B2GP-PLYP-D3(BJ)//ωB97X-D3(BJ) predicts that the gas-phase dissociative electron attachment e⁻ + SiH3Me → SiH3 + CH3⁻ (remark: not checked against measurements) has a 0 K thermochemical limit for the reaction of 3.73 eV. CCSD(T)//ωB97X-D3(BJ) gives dissociative ionization of gas-phase MoCl2Br by electron impact to give MoClBr⁺ + Cl + 2e⁻ (remark: not checked against measurements) a 0 K thermochemical limit for the reaction of 12.43 eV. r2SCAN-D4//ωB97X-D3(BJ) predicts that the gas-phase ion-pair formation e⁻ + PHMe → PMe⁺ + H⁻ + e⁻ (remark: not checked against measurements) has a 0 K thermochemical limit for the reaction of 11.43 eV. B2GP-PLYP-D3(BJ)//ωB97X-D3(BJ) predicts that the gas-phase dissociative electron attachment e⁻ + SiMe3(StBu) → SiMe3⁻ + StBu (remark: not checked against measurements) has a 0 K thermochemical limit for the reaction of 3.03 eV. B2GP-PLYP-D3(BJ)//ωB97X-D3(BJ) gives the gas-phase DEA reaction e⁻ + AsS → As⁻ + S (remark: not checked against measurements) a 0 K thermochemical limit for the reaction of 3.21 eV. CCSD(T)//ωB97X-D3(BJ) predicts that the gas-phase ion-pair formation e⁻ + BCl3(OH2) → BCl3⁻ + H2O⁺ + e⁻ (remark: not checked against measurements) has a 0 K thermochemical limit for the reaction of 12.24 eV. r2SCAN-D4//ωB97X-D3(BJ) predicts that the gas-phase dissociative electron attachment e⁻ + SiH3(NEt2) → SiH3 + NEt2⁻ (remark: not checked against measurements) has a 0 K thermochemical limit for the reaction of 2.78 eV. PBE0-D3(BJ)//ωB97X-D3(BJ) predicts that the gas-phase ion-pair formation e⁻ + IrCp(chd) → Ir(chd)⁺ + Cp⁻ + e⁻ (chd: 1,3-cyclohexadiene) (remark: not checked against measurements) has a 0 K thermochemical limit for the reaction of 9.74 eV.